First-principles data

Compound & Space group & Functional & Magnetization M [μB per atom] \\
\hline
monoclinic Hf$_{2}$Sb & No. 12 & r2SCAN+rVV10 & 0.00 \\
KBiIr2O6 & R-3 & DFT (r2SCAN) & 0.00 \\
Mg2Ti3CdC2 & P3m1 & DFT (r2SCAN) & 0.00 \\
AcRuGe & P4/nmm & DFT (r2SCAN) & 0.00 \\
tetragonal PbTi$_{2}$O$_{6}$ & No. 136 & HSE06+D3 & 0.00 \\
Rb2ZrO2S & Cmcm & DFT (r2SCAN) & 0.00 \\
K3RhCl6 & P21/c & DFT (r2SCAN) & 0.00 \\
Nb2MoO6(SeO4)2 & C2 & HSE06+D3 & 0.00 \\